Pd2YB2C (I4/mmm) | r²SCAN | heat of formation -0.55 eV per atom